[DFT (r2SCAN)] trigonal Hf2Zr3N4 (space group P-3m1, #164): formation energy = -1.74 eV atom⁻¹
[hybrid DFT (HSE06)] GaAl2N3 (space group Cc): formation energy = -1.17 eV atom⁻¹
[hybrid DFT (HSE06)] AuGa5Te8 (space group P-42m): formation energy = -0.39 eV atom⁻¹
[DFT-PBEsol] Pd2CdIn5 (space group Amm2): formation energy = -0.30 eV atom⁻¹
[PET-OMat-S (machine-learned potential)] monoclinic La2FeCoCGe2 (space group Cm, #8): formation energy = -0.59 eV atom⁻¹
[PET-OMat-S (machine-learned potential)] SrBiCuS3 (space group Cmcm): formation energy = -0.90 eV atom⁻¹
[DFT-PBEsol] orthorhombic La3Cu (space group Imm2, #44): formation energy = -0.01 eV atom⁻¹
[hybrid DFT (HSE06)] rhombohedral W3Te4 (space group R-3, #148) (remark: doubtful: it includes the strain energy of another functional's geometry): formation energy = -0.07 eV atom⁻¹
[r²SCAN+SOC] tetragonal CaTi2Ir2 (space group I4/mmm, #139) (remark: doubtful: it includes the strain energy of another functional's geometry): formation energy = -0.80 eV atom⁻¹
[PET-OMat-S (machine-learned potential)] trigonal Co5RuNi6Cu3 (space group P31m, #157): formation energy = 0.04 eV atom⁻¹
[DFT (r2SCAN)] Rb2Li4Ac2BiSb3 (space group Cm): formation energy = -0.95 eV atom⁻¹
[MACE-MPA-0 (machine-learned potential)] monoclinic Y6As5Bi (space group C2/m, #12): formation energy = -1.42 eV atom⁻¹
[SCAN+rVV10] monoclinic W2V2S5Te3 (space group Pm, #6): formation energy = -0.64 eV atom⁻¹
[DFT-PBEsol] tetragonal La2InGe2 (space group P4/mbm, #127): formation energy = -0.80 eV atom⁻¹
[hybrid DFT (HSE06)] monoclinic BaSrLi2Bi2Te6 (space group Pm, #6): formation energy = -1.03 eV atom⁻¹
[PET-OMat-S (machine-learned potential)] tetragonal CoPtCu2 (space group I4/mmm, #139): formation energy = 0.02 eV atom⁻¹